Simulation summary

tetragonal AuIn₃P₂Te₂ in P4̄m2, tetragonal by PET-MAD-S 1.6+D3(BJ) (machine-learned potential) → formation enthalpy -0.29 eV per atom
Au6GaBi in Pmm2 by PET-MAD-S 1.6 (machine-learned potential) (remark: doubtful: it relaxed to a cell whose proportions differ from the given one's by over 8%) → formation enthalpy 0.02 eV per atom
tetragonal In₄GeO₃ in I4/mmm, tetragonal by MACE-MPA-0 (machine-learned potential) → formation enthalpy -0.74 eV per atom
tetragonal Ni₂BiCuIn₈ in P422, tetragonal by DFT (r2SCAN) → formation enthalpy 0.00 eV per atom
Ca2PtO4 in Cmmm by DFT (r2SCAN) → formation enthalpy -2.23 eV per atom
tetragonal Mn₄Co₅ in I4/mmm, tetragonal by DFT-PBEsol → formation enthalpy 0.12 eV per atom
tetragonal Ti₂TaCu in I4/mmm, tetragonal by WC (remark: doubtful: it includes the strain energy of another functional's geometry) → formation enthalpy 0.01 eV per atom
FeCo2Zn in Fm-3m by SCAN (remark: doubtful: it includes the strain energy of another functional's geometry) → formation enthalpy -0.09 eV per atom
hexagonal HfNb₆P₄ in P6̄m2, hexagonal by DFT-PBEsol → formation enthalpy -0.89 eV per atom
trigonal NiRh₂Ge₃ in P3̄m1, trigonal by DFT-PBEsol → formation enthalpy -0.28 eV per atom
cubic LiZrIrSi in F4̄3m, cubic by DFT (LDA) → formation enthalpy -0.89 eV per atom
Mn3VRh4 in Im-3m by PET-OMat-S (machine-learned potential) → formation enthalpy -0.21 eV per atom
Ta2MoCo6Al3 in P4/mmm by DFT (r2SCAN) (remark: doubtful: it includes the strain energy of another functional's geometry) → formation enthalpy -0.25 eV per atom
hexagonal Mg₃Y₃RhAgAu in P6̄, hexagonal by DFT (LDA) (remark: doubtful: it includes the strain energy of another functional's geometry) → formation enthalpy -0.55 eV per atom
In2Ga2Te3S in Cmcm by PET-OMAD-S (machine-learned potential) → formation enthalpy -0.32 eV per atom
tetragonal Sc₅CoGa₄ in P4/mmm, tetragonal by hybrid DFT (HSE06) (remark: doubtful: it includes the strain energy of another functional's geometry) → formation enthalpy -0.64 eV per atom